Calculated properties

LaY4P5 (Immm, orthorhombic) | r²SCAN | absorption cross section per unit volume of a small sphere in water from 400 to 700 nm: 11 μm²/μm³ | absorption cross section per unit volume of a small sphere in water from 700 to 1350 nm: 4.2 μm²/μm³
Ba4MnTa3O12 (Im-3m, cubic) | r2SCAN+U | absorption cross section per unit volume of a small sphere in water from 400 to 700 nm: 1.4 μm²/μm³ | absorption cross section per unit volume of a small sphere in water from 700 to 1350 nm: 2.7 μm²/μm³